Computed values

Q: What does r2SCAN give for orthorhombic tritantalum pentanitride (+1% (100) biaxial strain)?
A: The d_max from N to its first coordination shell is 2.278 Å and the perpendicular strain ε_⊥ along the (100) normal is -0.938 %.